Computed values

Q: What does optB86b-vdW give for Ta3In [Cmmm]?
A: The DOS near EF (about ±0.2 eV) is 0.899 states/eV per atom and the Fermi velocity averaged over the Fermi surface is 3.987 10⁵ m/s.

Task: estimate the r2SCAN result for CuVN2 [R-3m].
Answer: DOS near EF (about ±0.2 eV) 0.394 states/eV per atom, Fermi velocity averaged over the Fermi surface 2.405 10⁵ m/s, direction-averaged ωp 2.556 eV, intraband plasma frequency ωp (E ∥ ab) 2.477 eV, intraband plasma energy for polarisation parallel to the c axis 2.706 eV and ρ0λ averaged over transport directions 20.62 10⁻¹⁶ Ω m²